{"formula": "SnHgAg2S4", "sg": "I-42m, no. 121", "xc": "r²SCAN", "K0 [GPa]": 57}
{"formula": "Fe5Te4", "sg": "P4mm, no. 99", "xc": "r²SCAN", "K0 [GPa]": 35}